Simulation summary

r²SCAN predicts that the (100) surface of Cd2TaN3 (space group Cmc21) has a γ$_{surf}$ of 0.97 J m⁻².
r2SCAN+rVV10 gives a (11$\bar{2}$)-oriented surface of O$_5$PdTe$_2$ (space group C2/c) a γ$_{surf}$ of 0.42 J m⁻².
r²SCAN predicts that a (100)-oriented surface of AgMoNaO$_4$ (space group Imma) has a γ$_{surf}$ of 0.57 J m⁻².
r²SCAN gives a (110)-oriented surface of Au$_{36}$Cs$_{35}$ (space group Pmm2) a γ$_{surf}$ of 0.18 J m⁻².
r²SCAN predicts that a (101)-oriented surface of BaLi$_2$Sn (space group Pmmn) has a γ$_{surf}$ of 0.47 J m⁻².
r²SCAN predicts that a (010)-oriented surface of AlIrMn$_3$ (space group P2$_1$2$_1$2$_1$) has a γ$_{surf}$ of 2.08 J m⁻².
r²SCAN gives a (211)-oriented surface of Al$_3$Ca$_2$Mn (space group P4$_3$32) a γ$_{surf}$ of 1.02 J m⁻².
r²SCAN predicts that a (11$\bar{2}$0)-oriented surface of MnNbSi (space group P$\bar{6}$2m) has a γ$_{surf}$ of 2.49 J m⁻².
r²SCAN gives a (001)-oriented surface of BBaBeF$_7$ (space group P2$_1$) a γ$_{surf}$ of 0.26 J m⁻².
r²SCAN predicts that the (0001) surface of Rh2CCl2 (space group P-3m1) has a γ$_{surf}$ of 0.03 J m⁻².
r²SCAN predicts that the (114) surface of MnFe2IrB2 (space group I41md) has a γ$_{surf}$ of 2.36 J m⁻².
r²SCAN predicts that a (110)-oriented surface of AlMn$_2$Ru$_2$ (space group I4/mmm) has a γ$_{surf}$ of 2.23 J m⁻².
r²SCAN gives the (001) surface of La2FeTiAsN3 (space group P4/nmm) (remark: may be polar) a γ$_{surf}$ of 1.37 J m⁻².
r²SCAN predicts that a (111)-oriented surface of NiSc (space group Pm$\bar{3}$m) (no spin) has a γ$_{surf}$ of 1.66 J m⁻².
r²SCAN gives a (001)-oriented surface of B$_2$CoFe$_4$Si (space group I4/mcm) a γ$_{surf}$ of 2.20 J m⁻².
r²SCAN predicts that a (110)-oriented surface of Al$_2$FeRh (space group P4/nmm) has a γ$_{surf}$ of 1.62 J m⁻².